- Ba3Dy4O9 (R32, #155), Vac_O, on the 9d position, fractional coordinates 0.56, 0, 0: r2SCAN with HSE06 band edges (remark: further charges may be stable; The perfect crystal gains by a distortion that a defect or a carrier set off in another calculation, so it is probably unstable at 0 K, and these numbers are for the undistorted form) zero-phonon line energy E_ZPL for capture of a hole by the defect with charge +1 3.03 eV, Franck-Condon shift d_FC for capture of a hole by a center of charge +1 0.98 eV, mean phonon energy ħω for hole capture at q = +1 37 meV, classical activation energy for non-radiative capture of a hole by the defect with charge +1 1.07 eV, peak photon energy emitted if hole capture by the +1 charge state is radiative 2.05 eV, full width at half maximum of the emission band at 300 K for hole capture at charge +1 0.57 eV
- cotunnite-type calcium fluoride, Sc_Ca: r2SCAN with HSE06 band edges zero-phonon line energy E_ZPL for capture of a hole by the defect with charge 0 7.84 eV, Franck-Condon shift d_FC for capture of a hole by a center of charge 0 2.04 eV, mean phonon energy ħω for hole capture at q = 0 43 meV, lower bound on the Huang–Rhys factor S for hole capture in charge state 0 47.1, classical activation energy for non-radiative capture of a hole by the defect with charge 0 4.13 eV, peak photon energy emitted if hole capture by the 0 charge state is radiative 5.80 eV
- Mg2Mo3O8 (P63mc, #186), Vac_O, 6c site (0.49, 0.51, 0.58): r2SCAN with HSE06 band edges zero-phonon line for electron capture in charge state +2 1.60 eV, Franck–Condon relaxation energy on electron trapping by the +2 charge state 0.64 eV, average phonon energy ⟨ħω⟩ for electron trapping at a defect of charge +2 44 meV, lower bound on the HR factor for electron capture at charge +2 14.4, classical barrier for electron capture by multiphonon emission at a center of charge +2 0.36 eV, PL peak position for radiative electron capture by the +2 charge state 0.96 eV
- scheelite-type lutetium orthovanadate, Lu_V: r2SCAN with HSE06 band edges zero-phonon line for electron capture in charge state -1 2.54 eV, Franck–Condon relaxation energy on electron trapping by the -1 charge state 0.96 eV, average phonon energy ⟨ħω⟩ for electron trapping at a defect of charge -1 56 meV, lower bound on the HR factor for electron capture at charge -1 17.4, classical barrier for electron capture by multiphonon emission at a center of charge -1 0.64 eV, PL peak position for radiative electron capture by the -1 charge state 1.57 eV
- Mg2HgTe3 (Cc, #9), Vac_Hg: r2SCAN+rVV10 with HSE06 band edges (remark: further charges may be stable) zero-phonon line for electron capture in charge state -1 1.07 eV, Franck–Condon relaxation energy on electron trapping by the -1 charge state 0.39 eV, average phonon energy ⟨ħω⟩ for electron trapping at a defect of charge -1 22 meV, lower bound on the HR factor for electron capture at charge -1 17.6, classical barrier for electron capture by multiphonon emission at a center of charge -1 0.29 eV, PL peak position for radiative electron capture by the -1 charge state 0.68 eV
- Ge(SeO3)2 (P21/c), Al on Ge's site: r2SCAN with HSE06 band edges zero-phonon line for electron capture in charge state 0 4.37 eV, Franck–Condon relaxation energy on electron trapping by the 0 charge state 1.00 eV, average phonon energy ⟨ħω⟩ for electron trapping at a defect of charge 0 72 meV, lower bound on the HR factor for electron capture at charge 0 13.9, classical barrier for electron capture by multiphonon emission at a center of charge 0 2.85 eV, PL peak position for radiative electron capture by the 0 charge state 3.37 eV
- dicalcium hexaborate (P21/c, #14), Be_B, 4e site (0.01, 0.25, 0.99): r2SCAN with HSE06 band edges (remark: further charges may be stable) zero-phonon line for electron capture in charge state 0 5.32 eV, Franck–Condon relaxation energy on electron trapping by the 0 charge state 1.40 eV, average phonon energy ⟨ħω⟩ for electron trapping at a defect of charge 0 108 meV, lower bound on the HR factor for electron capture at charge 0 13.0, classical barrier for electron capture by multiphonon emission at a center of charge 0 2.75 eV, PL peak position for radiative electron capture by the 0 charge state 3.92 eV
- Al2SiTe (I-42d, #122), N_Si: r2SCAN+rVV10 with HSE06 band edges (remark: further charges may be stable) zero-phonon line energy E_ZPL for capture of a hole by the defect with charge -1 1.27 eV, Franck-Condon shift d_FC for capture of a hole by a center of charge -1 0.41 eV, mean phonon energy ħω for hole capture at q = -1 34 meV, lower bound on the Huang–Rhys factor S for hole capture in charge state -1 12.1, classical activation energy for non-radiative capture of a hole by the defect with charge -1 0.45 eV, peak photon energy emitted if hole capture by the -1 charge state is radiative 0.86 eV
- IrPTe (Pbca, #61), Vac_Te: r2SCAN with HSE06 band edges (remark: further charges may be stable) zero-phonon line energy E_ZPL for capture of a hole by the defect with charge 0 0.86 eV, Franck-Condon shift d_FC for capture of a hole by a center of charge 0 0.05 eV, peak photon energy emitted if hole capture by the 0 charge state is radiative 0.80 eV, full width at half maximum of the emission band at 300 K for hole capture at charge 0 0.12 eV
- Ba3Bi2(PO4)4 (C2/c, #15), F_O, 8f (0.07, 0.09, 0.05): r2SCAN with HSE06 band edges zero-phonon line energy E_ZPL for capture of a hole by the defect with charge 0 3.90 eV, Franck-Condon shift d_FC for capture of a hole by a center of charge 0 1.55 eV, mean phonon energy ħω for hole capture at q = 0 48 meV, lower bound on the Huang–Rhys factor S for hole capture in charge state 0 32.3, classical activation energy for non-radiative capture of a hole by the defect with charge 0 0.89 eV, peak photon energy emitted if hole capture by the 0 charge state is radiative 2.35 eV
- Ca3AsCl3 (Pm-3m, #221), Vac_Ca: r2SCAN+rVV10 with HSE06 band edges (remark: further charges may be stable) zero-phonon line for electron capture in charge state -1 1.22 eV, Franck–Condon relaxation energy on electron trapping by the -1 charge state 0.46 eV, average phonon energy ⟨ħω⟩ for electron trapping at a defect of charge -1 32 meV, lower bound on the HR factor for electron capture at charge -1 14.1, classical barrier for electron capture by multiphonon emission at a center of charge -1 0.32 eV, PL peak position for radiative electron capture by the -1 charge state 0.77 eV
- brownmillerite dicalcium aluminate, Cr_Al, Wyckoff position 4a (0, 0, 0.49): HSE06 zero-phonon line energy E_ZPL for capture of a hole by the defect with charge -1 4.24 eV, Franck-Condon shift d_FC for capture of a hole by a center of charge -1 1.80 eV, mean phonon energy ħω for hole capture at q = -1 60 meV, lower bound on the Huang–Rhys factor S for hole capture in charge state -1 30.0, classical activation energy for non-radiative capture of a hole by the defect with charge -1 0.83 eV, peak photon energy emitted if hole capture by the -1 charge state is radiative 2.44 eV
- sodium thioarsenite (P213, #198), Ge_As: r2SCAN with HSE06 band edges zero-phonon line for electron capture in charge state 0 1.85 eV, Franck–Condon relaxation energy on electron trapping by the 0 charge state 0.92 eV, average phonon energy ⟨ħω⟩ for electron trapping at a defect of charge 0 33 meV, lower bound on the HR factor for electron capture at charge 0 27.9, classical barrier for electron capture by multiphonon emission at a center of charge 0 0.24 eV, PL peak position for radiative electron capture by the 0 charge state 0.94 eV
- RbAgSe4 (P212121, #19), N_Se, Wyckoff position 4a (0.14, 0.36, 0.82): r2SCAN+rVV10 with HSE06 band edges zero-phonon line energy E_ZPL for capture of a hole by the defect with charge -1 1.11 eV, Franck-Condon shift d_FC for capture of a hole by a center of charge -1 0.46 eV, mean phonon energy ħω for hole capture at q = -1 26 meV, lower bound on the Huang–Rhys factor S for hole capture in charge state -1 17.4, classical activation energy for non-radiative capture of a hole by the defect with charge -1 0.24 eV, peak photon energy emitted if hole capture by the -1 charge state is radiative 0.66 eV
- tungsten oxide tetrafluoride (I4, #79), F_O: r2SCAN+rVV10 with HSE06 band edges (remark: further charges may be stable; Its formation energy is below zero at every Fermi level, so either the crystal takes up this defect in bulk, or a competing phase that would limit it isn't listed) zero-phonon line energy E_ZPL for capture of a hole by the defect with charge 0 3.46 eV, Franck-Condon shift d_FC for capture of a hole by a center of charge 0 0.75 eV, mean phonon energy ħω for hole capture at q = 0 88 meV, lower bound on the Huang–Rhys factor S for hole capture in charge state 0 8.6, classical activation energy for non-radiative capture of a hole by the defect with charge 0 2.44 eV, peak photon energy emitted if hole capture by the 0 charge state is radiative 2.71 eV
- Ba2Al2O5 (Imma), Ti on Al's site, site 4a at 0 0 0: r2SCAN with HSE06 band edges (remark: The perfect crystal gains by a distortion that a defect or a carrier set off in another calculation, so it is probably unstable at 0 K, and these numbers are for the undistorted form; Its formation energy is below zero at every Fermi level, so either the crystal takes up this defect in bulk, or a competing phase that would limit it isn't listed) zero-phonon line energy E_ZPL for capture of a hole by the defect with charge 0 3.30 eV, Franck-Condon shift d_FC for capture of a hole by a center of charge 0 1.20 eV, mean phonon energy ħω for hole capture at q = 0 62 meV, lower bound on the Huang–Rhys factor S for hole capture in charge state 0 19.4, classical activation energy for non-radiative capture of a hole by the defect with charge 0 0.93 eV, peak photon energy emitted if hole capture by the 0 charge state is radiative 2.11 eV